Computed values

When Ti$_2$Rh$_4$SiGe (Cmmm, No. 65) (+1.5% equibiaxial strain in (001)) is calculated with GGA-PBEsol, the DOS within ~0.2 eV of E$_F$ is 0.448 states/eV per atom, the strain energy is 9.135 meV atom⁻¹ and the ⟨σ$_∥$⟩ (tension positive) is 6.987 GPa.
We ran r²SCAN on GeSn$_5$C$_2$ (Pmm2, No. 25) and found that its density is 6.166 g/cm3, its mean nearest-neighbour (NN) spacing is 2.429 angstrom, its lattice parameter along the a axis is 3.463 angstrom, its unit-cell edge length b is 3.519 angstrom, its unit-cell parameter c is 15.25 angstrom and its average first-shell bond length around the Sn site is 2.681 angstrom.
When AgCuAl (Cc, No. 9) is calculated with LDA (VWN), the DOS within ~0.2 eV of E$_F$ is 0.288 states/eV per atom.
We ran r²SCAN on ZrIr$_2$Zn (P4/mmm, No. 123) (+1.5% equibiaxial strain in (110)) (remark: without LO-TO splitting) and found that its highest-frequency Γ mode without LO–TO splitting is 220 cm^-1.
When α-calcium fluoride is calculated with mTASK, the computed minimum vertical band gap is 11.27 eV. In experiments on CaF2 (Fm-3m), the smallest direct gap is 11.7 eV (fluorite, single crystal, Γ15-Γ1 interband transition, above exciton peak, reflection spectra).
We ran PET-OMat-S (machine-learned potential) on In$_4$AlSb$_5$ (R3m, No. 160) and found that its formation energy from the elements is -0.11 eV atom⁻¹.
We ran MACE-MPA-0 (machine-learned potential) on KCuS (Cmcm) and found that its bulk elastic modulus is 36 GPa.
When Au$_4$Si (I$\bar{4}$2m, No. 121) (-4.5% strain along the [110] axis, no transverse cell relaxation) is calculated with r²SCAN, the lowest ω$_{opt}$(Γ) (< 0 if imaginary) is 33.86 cm^-1.
When MgCdSi2P4 (I-4) is calculated with r²SCAN, the lowest ω$_{opt}$(Γ) (< 0 if imaginary) is 92.03 cm^-1.
We ran r²SCAN on V$_3$Zn$_6$Al$_2$Ga (C2/m, No. 12) (at 2 GPa) and found that its lattice parameter along the a axis is 9.346 angstrom, its unit-cell edge length b is 5.299 angstrom, its unit-cell parameter c is 6.553 angstrom, its density is 6.846 g/cm3, its mean nearest-neighbour (NN) spacing is 2.642 angstrom and its shortest bond length from Ga to its first coordination sphere is 2.637 angstrom.
We ran r²SCAN+D3(BJ) on Na$_2$PtI$_6$ (R$\bar{3}$, No. 148) and found that its formation energy from the elements is -1.00 eV atom⁻¹.
We ran GGA-PBEsol on CoNi$_5$ (Cmmm, No. 65) and found that its atomic volume is 10.4 Å³/atom.